{"formula": "GaSF", "sg": "P3m1", "case": "at 2 GPa", "xc": "vdW-DF2", "hole mass (harmonic mean over directions) [m_e]": 1.686}
{"formula": "Li2CdSiS2Se2", "sg": "Cc", "case": "+0.75% biaxial strain in the (001) plane", "xc": "DFT (r2SCAN)", "hole mass (harmonic mean over directions) [m_e]": 0.887, "energy relative to the unstrained cell [meV/atom]": 0.544, "mean in-plane stress, positive in tension [GPa]": 0.621}
{"formula": "Kr (krypton)", "sg": "P6_3/mmc, No. 194", "xc": "TASK", "remark": "doubtful", "hole mass (harmonic mean over directions) [m_e]": 3.858}
{"formula": "PbBiSe2F", "sg": "P4/nmm, No. 129", "case": "fixed BaBiSe2F cell", "xc": "AM05", "hole mass (harmonic mean over directions) [m_e]": 0.511}
{"formula": "KPtO6I", "sg": "P312", "xc": "DFT-PBEsol", "remark": "doubtful", "hole mass (harmonic mean over directions) [m_e]": 6.083}
{"formula": "IrTeBr", "sg": "C2/m", "xc": "rev-vdW-DF2", "hole mass (harmonic mean over directions) [m_e]": 0.711}
{"formula": "Ba2BiTaO6", "sg": "C2/m", "case": "+3% biaxial strain in the (010) plane, other dimensions held", "xc": "DFT (r2SCAN)", "remark": "doubtful", "hole mass (harmonic mean over directions) [m_e]": 0.430}
{"formula": "AgCu2VSe4", "sg": "P-42m, No. 111", "xc": "TASK", "hole mass (harmonic mean over directions) [m_e]": 0.653}
{"formula": "LiMgFeO3", "sg": "Imm2, No. 44", "case": "-0.75% uniaxial deformation along [001]", "xc": "DFT (r2SCAN)", "remark": "doubtful", "hole mass (harmonic mean over directions) [m_e]": 1.472}
{"formula": "InGaP2", "sg": "P3m1, No. 156", "case": "under biaxial strain of +1.5% in the (0001) plane, other dimensions fixed", "xc": "DFT (r2SCAN)", "hole mass (harmonic mean over directions) [m_e]": 0.218, "energy relative to the unstrained cell [meV/atom]": 5.485, "mean in-plane stress, positive in tension [GPa]": 2.558}
{"formula": "Bi4Se7S", "sg": "Cm, No. 8", "case": "-2.4% strain along [010], no Poisson relaxation", "xc": "rev-vdW-DF2", "hole mass (harmonic mean over directions) [m_e]": 0.234, "energy relative to the unstrained cell [meV/atom]": 3.607, "uniaxial stress, positive in tension [GPa]": -1.748}
{"formula": "La2O3 (lanthanum sesquioxide)", "sg": "Pnma, No. 62", "case": "ε_biax = +1% in the (100) plane", "xc": "DFT (r2SCAN)", "hole mass (harmonic mean over directions) [m_e]": 2.485, "energy relative to the unstrained cell [meV/atom]": 1.611, "mean in-plane stress, positive in tension [GPa]": 1.778}
{"formula": "GaAl4N5", "sg": "I4/m, No. 87", "case": "-4.5% strain along [100], no Poisson relaxation", "xc": "mBJ", "remark": "doubtful", "hole mass (harmonic mean over directions) [m_e]": 0.716}
{"formula": "C3H6MoN2O6", "sg": "P21/m", "xc": "r2SCAN+rVV10", "remark": "doubtful: the result may have an error that comes from the set-up or the analysis", "hole mass (harmonic mean over directions) [m_e]": 6.938}
{"formula": "B4SbAsP2", "sg": "Pm", "case": "+4.5% shear strain between [010] and [001]", "xc": "AM05", "remark": "doubtful: the gap is so narrow that the bands may be inverted", "hole mass (harmonic mean over directions) [m_e]": 0.331}
{"formula": "GeHfO3", "sg": "Pm-3m, No. 221", "case": "at p = 12 GPa", "xc": "TASK", "remark": "doubtful", "hole mass (harmonic mean over directions) [m_e]": 1.522}